Relaxed structures from a DFT study of the aqueous equilibrium [MoO(OH)3(H2O)] + C5H8O2 ⇌ [MoO(C5H7O2)(OH)2(H2O)] + H2O; ligand, in any protonation state: acetylacetonate

They can include metastable forms and fragments. Learned potentials proposed many of the starting structures.

A dissolved species (5 C, 11 H, 1 Mo and 6 O atoms, doublet), relaxed in B3LYP-D4 in a continuum of water:
23
pbc="F F F"
Mo 1.303 1.33 -0.446
C 0.652 -2.542 1.504
C 0.289 -1.197 0.953
O 1.259 -0.558 0.389
C -1.022 -0.712 1.061
C -1.469 0.527 0.578
C -2.898 0.942 0.752
O -0.723 1.377 -0.038
H -0.2 -3.036 1.986
H 1.031 -3.174 0.684
H 1.474 -2.425 2.228
H -1.752 -1.349 1.558
H -3.487 0.188 1.287
H -3.341 1.126 -0.241
H -2.929 1.897 1.301
O 1.862 2.232 0.867
O 2.905 0.796 -1.417
O 0.928 2.626 -1.847
O 0.247 -0.168 -2.154
H 3.317 -0.028 -1.108
H 1.625 2.733 -2.514
H 0.1 0.32 -2.981
H 0.828 -0.905 -2.401

A dissolved species (5 C, 9 H, 1 Mo and 5 O atoms, doublet), relaxed in B3LYP-D4 in a continuum of water:
20
pbc="F F F"
Mo -1.708 1.164 -0.176
C 2.374 1.185 1.376
C 1.194 0.626 0.649
O 0.108 1.32 0.748
C 1.284 -0.575 -0.065
C 0.206 -1.166 -0.733
C 0.355 -2.478 -1.433
O -0.978 -0.646 -0.787
H 2.572 2.206 1.01
H 2.129 1.268 2.448
H 3.269 0.564 1.249
H 2.24 -1.094 -0.076
H 1.38 -2.864 -1.372
H 0.061 -2.36 -2.489
H -0.343 -3.204 -0.984
O -2.33 2.134 1.381
O -3.407 0.231 -0.128
O -1.687 2.209 -1.5
H -3.283 2.05 1.556
H -3.436 -0.571 -0.676

A dissolved species (5 C, 11 H, 1 Mo and 6 O atoms, doublet), relaxed in B3LYP-D4 in a continuum of water:
23
pbc="F F F"
Mo 1.748 -0.381 -0.538
C -0.715 2.672 1.429
C -0.418 1.488 0.561
O 0.815 1.112 0.55
C -1.443 0.862 -0.164
C -1.278 -0.25 -1.004
C -2.45 -0.835 -1.731
O -0.153 -0.843 -1.212
H -0.091 3.521 1.106
H -1.773 2.956 1.397
H -0.425 2.436 2.467
H -2.447 1.272 -0.067
H -3.381 -0.295 -1.521
H -2.246 -0.817 -2.814
H -2.56 -1.893 -1.44
O 3.168 -0.261 0.785
O 2.291 0.535 -1.849
O 2.195 -2.219 -0.987
O 0.628 -1.542 1.371
H 3.8 -0.997 0.841
H 3.004 -2.597 -0.605
H 0.601 -2.502 1.233
H 1.131 -1.423 2.193

A dissolved species (5 C, 9 H, 1 Mo and 5 O atoms, doublet), relaxed in B3LYP-D4 in a continuum of water:
20
pbc="F F F"
Mo -1.827 -1.012 0.386
C 1.046 0.099 -2.712
C 0.51 0.001 -1.32
O -0.687 -0.482 -1.225
C 1.264 0.424 -0.221
C 0.798 0.401 1.098
C 1.638 0.905 2.227
O -0.372 -0.036 1.437
H 2.063 0.507 -2.733
H 1.034 -0.902 -3.174
H 0.375 0.739 -3.31
H 2.261 0.822 -0.405
H 2.619 1.255 1.886
H 1.767 0.097 2.967
H 1.105 1.726 2.735
O -1.624 -2.667 0.641
O -3.313 -0.74 -0.828
O -3.011 -0.302 1.747
H -3.077 -0.787 -1.77
H -2.568 -0.05 2.575

A dissolved species with 12 outer waters (5 C, 35 H, 1 Mo and 18 O atoms, doublet), relaxed in B3LYP-D4 in a continuum of water:
59
pbc="F F F"
Mo -0.063 1.25 0.504
C -3.841 2.192 2.511
C -2.94 1.75 1.399
O -1.683 1.725 1.689
C -3.474 1.392 0.153
C -2.732 0.933 -0.946
C -3.404 0.627 -2.248
O -1.457 0.751 -0.932
H -3.486 3.155 2.909
H -4.885 2.281 2.188
H -3.775 1.457 3.331
H -4.552 1.477 0.028
H -4.495 0.718 -2.185
H -3.021 1.325 -3.011
H -3.127 -0.388 -2.572
O 1.013 1.058 2.13
O 0.333 2.791 -0.054
O 1.122 0.029 -0.457
O -0.953 -0.904 1.352
H 1.88 0.618 1.981
H 1.949 -0.199 0.043
H -0.307 -1.646 1.27
H -1.058 -0.781 2.321
O 3.357 -3.005 1.639
H 3.877 -3.517 1.002
H 2.416 -3.134 1.365
O 0.702 -3.111 0.943
H 0.56 -3.009 -0.028
H 0.235 -3.925 1.189
O 3.27 -0.298 1.167
H 3.43 -1.258 1.325
H 4.031 0.05 0.641
O 4.322 1.062 -2.96
H 4.694 0.383 -3.542
H 3.338 0.946 -3.023
O 5.234 0.806 -0.384
H 6.052 0.289 -0.431
H 4.917 0.871 -1.32
O 0.54 -1.465 -4.191
H 0.338 -1.85 -3.301
H 1.176 -2.076 -4.593
O 0.078 -2.225 -1.597
H -0.878 -2.245 -1.361
H 0.412 -1.373 -1.217
O -0.511 -0.121 4.006
H -0.008 -0.765 4.527
H 0.156 0.336 3.426
O -2.528 -2.26 -0.516
H -2.7 -3.143 -0.158
H -2.156 -1.752 0.239
O 1.605 0.81 -3.009
H 1.294 0.027 -3.523
H 1.438 0.552 -2.067
O -1.687 1.837 5.578
H -1.278 1.141 5.011
H -2.312 2.288 4.992
O -0.247 2.816 -3.51
H -0.621 2.608 -4.378
H 0.409 2.097 -3.344

A dissolved species with 12 outer waters (5 C, 35 H, 1 Mo and 18 O atoms, doublet), relaxed in B3LYP-D4 in a continuum of water:
59
pbc="F F F"
Mo -0.229 -0.509 -1.921
C -1.093 3.1 0.408
C -1.382 1.819 -0.31
O -0.346 1.186 -0.743
C -2.705 1.381 -0.472
C -3.1 0.228 -1.167
C -4.546 -0.147 -1.263
O -2.286 -0.575 -1.759
H -0.541 3.771 -0.27
H -2.008 3.596 0.753
H -0.432 2.893 1.262
H -3.491 1.993 -0.033
H -5.199 0.59 -0.781
H -4.824 -0.258 -2.324
H -4.685 -1.132 -0.788
O 1.653 -0.673 -1.416
O -0.151 0.32 -3.399
O -0.346 -2.399 -2.392
O -0.543 -1.367 0.238
H 2.099 -1.53 -1.513
H 0.452 -2.948 -2.322
H 0.078 -2.137 0.393
H -0.364 -0.745 0.987
O 2.166 -1.827 2.769
H 2.957 -1.368 2.401
H 1.449 -1.157 2.74
O 2.862 3.459 -1.495
H 2.069 3.337 -2.066
H 2.541 3.959 -0.709
O -2.754 -3.056 0.576
H -2.82 -3.384 -0.352
H -2.074 -2.349 0.51
O 0.592 3.14 -3.132
H -0.129 3.501 -2.594
H 0.355 2.2 -3.248
O 1.088 -3.408 0.785
H 1.533 -2.951 1.54
H 0.421 -4.013 1.186
O 4.407 -0.58 1.668
H 4.078 0.099 1.036
H 4.925 -0.085 2.321
O 0.118 0.105 2.424
H 0.693 0.906 2.333
H -0.549 0.325 3.091
O 3.135 1.116 -0.102
H 2.566 0.457 -0.582
H 3.125 1.932 -0.664
O 2.077 4.646 0.913
H 1.191 5.035 0.865
H 1.956 3.799 1.403
O -2.644 -3.831 -2.091
H -1.794 -3.347 -2.247
H -2.425 -4.768 -2.206
O -1.064 -4.938 1.655
H -1.738 -4.291 1.323
H -1.204 -4.981 2.613
O 1.929 2.115 2.074
H 2.386 1.699 1.289
H 2.565 2.045 2.802

A dissolved species with 12 outer waters (5 C, 33 H, 1 Mo and 17 O atoms, doublet), relaxed in B3LYP-D4 in a continuum of water:
56
pbc="F F F"
Mo 1.644 1.266 -0.407
C 4.814 0.651 2.543
C 4.108 0.46 1.239
O 2.962 1.047 1.144
C 4.664 -0.323 0.219
C 4.024 -0.577 -0.998
C 4.643 -1.465 -2.029
O 2.867 -0.095 -1.315
H 4.942 1.729 2.731
H 4.178 0.254 3.351
H 5.79 0.15 2.56
H 5.634 -0.784 0.396
H 5.632 -1.825 -1.723
H 4.722 -0.914 -2.981
H 3.974 -2.323 -2.207
O 0.366 1.412 1.028
O 0.263 0.39 -1.464
O 1.922 2.793 -1.067
H -0.598 1.283 0.83
H 0.586 -0.021 -2.311
O -3.771 2.858 2.164
H -4.463 2.95 1.463
H -4.247 2.549 2.95
O -0.508 -2.031 -0.339
H -0.319 -1.139 -0.712
H -1.066 -1.865 0.453
O -2.321 0.944 0.82
H -2.268 0.089 1.315
H -2.793 1.583 1.407
O 0.705 -0.632 2.904
H 0.646 0.158 2.319
H 1.19 -1.286 2.351
O 1.83 -2.408 1.053
H 1.892 -3.334 1.33
H 1.011 -2.358 0.497
O -1.668 1.9 -2.74
H -2.526 1.648 -2.333
H -0.995 1.418 -2.202
O -3.945 1.132 -1.31
H -3.364 0.933 -0.525
H -4.349 0.287 -1.561
O -5.48 3.01 0.003
H -5.035 2.31 -0.533
H -6.375 2.675 0.166
O -1.172 0.627 -5.091
H -1.448 1.102 -4.263
H -1.923 0.059 -5.322
O -3.399 -2.856 3.801
H -4.319 -2.544 3.799
H -3.462 -3.795 3.567
O 0.937 -0.654 -3.893
H 0.822 -1.616 -3.916
H 0.173 -0.287 -4.406
O -1.803 -1.412 2.053
H -0.959 -1.198 2.52
H -2.362 -1.931 2.676

A dissolved species with 12 outer waters (5 C, 33 H, 1 Mo and 17 O atoms, doublet), relaxed in B3LYP-D4 in a continuum of water:
56
pbc="F F F"
Mo 1.116 0.091 0.609
C 4.258 -1.05 3.407
C 3.34 -1.238 2.244
O 2.486 -0.282 2.061
C 3.408 -2.378 1.438
C 2.558 -2.611 0.349
C 2.665 -3.861 -0.464
O 1.629 -1.794 -0.021
H 4.799 -0.097 3.289
H 3.656 -0.969 4.327
H 4.973 -1.875 3.504
H 4.155 -3.133 1.677
H 3.481 -4.507 -0.121
H 2.82 -3.591 -1.521
H 1.709 -4.407 -0.406
O 0.264 1.11 2
O -0.649 -0.478 0.038
O 1.767 1.179 -0.516
H -0.625 1.519 1.804
H -0.669 -0.957 -0.835
O 1.19 3.917 -1.157
H 1.453 3.037 -0.826
H 1.356 3.857 -2.127
O 0.516 0.948 -3.218
H 0.917 0.997 -2.331
H -0.376 1.378 -3.116
O -3.997 -1.997 1.994
H -3.078 -2.356 1.914
H -4.563 -2.65 1.555
O -3.403 -0.178 -2.335
H -3.519 -0.106 -1.353
H -4.276 -0.386 -2.7
O -0.905 -1.452 -2.484
H -0.353 -0.745 -2.88
H -1.823 -1.108 -2.557
O 1.657 3.426 -3.867
H 1.063 3.887 -4.48
H 1.283 2.518 -3.788
O -1.927 2.089 -3.009
H -1.876 2.674 -2.219
H -2.525 1.348 -2.764
O -2.086 2.375 1.507
H -1.887 2.909 0.703
H -2.663 1.649 1.179
O 0.06 -0.349 4.35
H -0.843 -0.209 4.67
H 0.116 0.188 3.525
O -3.263 0.125 0.357
H -2.3 -0.099 0.289
H -3.638 -0.586 0.929
O -1.492 3.758 -0.822
H -0.51 3.881 -0.933
H -1.875 4.646 -0.885
O -1.347 -2.664 1.703
H -1.157 -3.469 1.198
H -1.071 -1.927 1.114
